r2SCAN + harmonic transition-state theory run on an O vacancy near the interface of nitrided SiO2 on Si(001), 0.2 Å into the amorphous SiO2 from interface 1, total charge 0, reaction: Si-Si + H2 → Si-H + H-Si (remark: one path at one site in one model; an end point may not be fully relaxed; only H's modes are counted; no tunnelling; not checked against measurements) finished: forward kinetic isotope effect, k_H/k_D, at 125 °C = 4.3, forward kinetic isotope effect, k_H/k_D, at 400 °C = 2.8, H/D KIE for the reverse step at 125 °C = 4.8, H/D KIE for the reverse step at 400 °C = 2.5